[HSE] m-zirconium dioxide, point defect Hg_Zr, charge -1, spin 1/2, about C1 symmetry, nucleus: Zr with 7 O at 2.01 to 2.33 Å, 4.67 Å from the atom with the most spin (remark: this charge is never the stable one; the isotropic part is numerically unsure by about 3 MHz; the isotropic part lacks core polarization): isotropic ⁹¹Zr hyperfine coupling a = -16.1 MHz